Calculated properties

PdHgCs2Cl6 [Fm-3m, #225] by r2SCAN+rVV10 → magnetic moment 0.00 μB/atom
Ni2O4H3 [C2/m, #12] by r2SCAN meta-GGA → max. atomic moment 1.65 μ_B, saturation magnetic polarisation Js 0.00 T, lowest energy among non-FM spin configurations, referenced to FM -2 meV per magnetic atom